Within r2SCAN+rVV10, the Ag(001)/P4mm-KNbO$_3$(001)/Ag(001) junction in short circuit (16 cation planes thick, ending in NbO2 below and KO above, fcc Ag strained to fit the film, abrupt single-domain model, polarized toward the top interface, at the interface that the polarization points away from) (remark: not checked against measurements) is found to have an areal density of contacts between oxygen in the film and silver in the electrode of 12.7 per nm², a minimum O(film)–Ag(electrode) interatomic distance d$_{min}$ of 2.45 Å, an average O(film)–Ag(electrode) contact distance of 2.46 Å, an areal density of contacts between niobium in the film and silver in the electrode of 25.4 per nm², a minimum Nb(film)–Ag(electrode) interatomic distance d$_{min}$ of 3.36 Å and an average Nb(film)–Ag(electrode) contact distance of 3.36 Å.
Within r2SCAN+rVV10, FE Hf$_{0.5}$Zr$_{0.5}$O$_2$(111) (Pca2_1) between (111)-oriented silver plates with no voltage across them (6 cation planes thick, ordered alloy, fcc Ag strained to fit the film, abrupt single-domain model, polarization counted from cubic fluorite, at the interface that the polarization points away from) (remark: not checked against measurements; the electrode is strained by up to 6.6%; an electrode reconstructed) is found to have an areal density of contacts between oxygen in the film and silver in the electrode of 6.6 per nm², a minimum O(film)–Ag(electrode) interatomic distance d$_{min}$ of 2.19 Å, an average O(film)–Ag(electrode) contact distance of 2.34 Å, an areal density of contacts between zirconium in the film and silver in the electrode of 6.6 per nm², a minimum Zr(film)–Ag(electrode) interatomic distance d$_{min}$ of 3.34 Å and an average Zr(film)–Ag(electrode) contact distance of 3.46 Å.